Computed values

Task: estimate the PET-MAD-S 1.6 (machine-learned potential) result for silver at the copper position (AgCu) in tetragonal WTaCuAl₅ (P4/mmm) (1/4 substitution).
Answer: substitution energy 0.86 eV

Q: What does PET-OMat-S (machine-learned potential) give for orthorhombic TaWMo₂Si₈ (Cmm2)?
A: The bulk modulus is 199 GPa.

Q: What does PBE+D3(BJ) give for a (010)-oriented monoclinic Cu₂Al₃ surface (C2/m) (8.7 Å thin film)?
A: The density of states within about 0.2 eV of the Fermi level is 0.359 states/eV per atom.

Task: estimate the DFT (PBEsol) result for a (100)-oriented ε-AuSn₂ surface (10.4 Å thin film).
Answer: work function 4.31 eV

Q: What does DFT (r2SCAN) give for the (010) surface of TiMo2S4 (C2/m) (6.3 Å film)?
A: The mean distance to the nearest neighbour is 2.341 Å, the distance between the film's outermost nuclei is 5.492 Å and the shortest distance between two atoms is 2.283 Å.

Task: estimate the DFT (PBEsol) result for a (110)-oriented tetragonal Fe₃Ni₂ surface (I4/mmm) (3.5 Å thin film).
Answer: net moment 2.03 μB/atom

Task: estimate the DFT (PBE) result for a (010)-oriented orthorhombic TlTaS₃ surface (Pnma) (3.5 Å thin film).
Answer: electron affinity 5.12 eV

Task: estimate the DFT (r2SCAN) result for a (0001)-oriented corundum-type In₂O₃ surface (7.3 Å thin film).
Answer: mean distance to the nearest neighbour 2.063 Å, distance between the film's outermost nuclei 4.927 Å and shortest distance between two atoms 1.986 Å

Q: What does DFT (PBE) give for a (110)-oriented tetragonal RhPt surface (P4/mmm) (7.7 Å thin film)?
A: The calculated band gap is 0.00 eV.

Task: estimate the DFT (PBEsol) result for the (10-10) surface of AuCuSn2 (P-3m1) (3.7 Å film).
Answer: mean distance to the nearest neighbour 2.611 Å, distance between the film's outermost nuclei 1.885 Å and shortest distance between two atoms 2.609 Å

Task: estimate the SevenNet-0 (machine-learned potential) result for monoclinic ordered Hf₀.₅Zr₀.₅Si₀.₅Ge₀.₅O₄ (P2).
Answer: volume 12.3 Å³/atom

Task: estimate the DFT (LDA) result for a (111)-oriented cubic Cs₂TeCl₆ surface (Fm3̄m) (17.4 Å thin film).
Answer: mean distance to the nearest neighbour 2.757 Å, distance between the film's outermost nuclei 14.54 Å and shortest distance between two atoms 2.532 Å

Task: estimate the DFT (PBEsol) result for a (110)-oriented tetragonal RuCoAl₂ surface (P4/mmm) (4.1 Å thin film).
Answer: density of states within about 0.2 eV of the Fermi level 1.354 states/eV per atom, spin polarisation near the Fermi level -43.17 % and largest spin moment on one atom 0.984 μB

Task: estimate the r²SCAN+D3(BJ) result for a (100)-oriented orthorhombic Ag₃Sn surface (Pmmn) (9.5 Å thin film).
Answer: calculated band gap 0.00 eV
In the lab, bulk Ag3Sn (Pmmn) shows a band gap of 0 eV (a metal, no gap).

Task: estimate the DFT (PBE) result for a neutral yttrium monovacancy (VY) in hexagonal MgY₂Te₄ (P6̄m2) (cell size N_atoms = 28).
Answer: mean outward shift of the defect site's first shell of neighbours -0.044 Å and largest shift of a host atom 0.214 Å

Q: What does DFT (LDA) give for a (100)-oriented tetragonal Co₂NiSi₆ surface (I4/mmm) (7.5 Å thin film)?
A: The work function is 5.21 eV.

Q: What does optB88-vdW give for a (110)-oriented cubic PdSe₂ surface (Pa3̄) (6.7 Å thin film)?
A: The density of states within about 0.2 eV of the Fermi level is 0.578 states/eV per atom.

Task: estimate the PET-MAD-S 1.6+D3(BJ) (machine-learned potential) result for monoclinic HfPtSe₄ (C2/m) (remark: without LO-TO splitting).
Answer: top optical phonon 227 cm-1

Q: What does DFT (r2SCAN) give for a neutral hafnium monovacancy (VHf) in monoclinic ordered Hf₀.₅Ti₀.₅O₂ (Pc) (24-atom supercell, referenced to the pure elements) (remark: doubtful: it includes the strain energy of another functional's geometry)?
A: The defect formation energy is 17.27 eV.

Q: What does DFT (LDA) give for a (112̄0)-oriented hexagonal ScTlS₂ surface (P6₃/mmc) (5.6 Å thin film)?
A: The electron affinity is 3.47 eV.

Task: estimate the DFT (PBE) result for a (010)-oriented orthorhombic ordered PtGe₀.₅Si₀.₅ surface (Pmc2₁) (11.9 Å thin film).
Answer: density of states within about 0.2 eV of the Fermi level 0.418 states/eV per atom

Q: What does r²SCAN+rVV10 give for a sheet of Mo4Se5S3 (Cm) (2 layers) (remark: doubtful)?
A: The electron affinity is 4.04 eV.

Task: estimate the PET-OMAD-S (machine-learned potential) result for a (112̄0)-oriented trigonal ordered GaAs₀.₅Sb₀.₅ surface (P3m1) (6.2 Å thin film).
Answer: surface energy 0.49 J/m2

Q: What does DFT (PBEsol) give for cubic Ba₄SO₃ (Pm3̄m) (remark: doubtful: the cell and its end members may not have kept one structure)?
A: The energy of mixing from BaO and BaS in the Fm-3m structure is 192.9 meV/atom.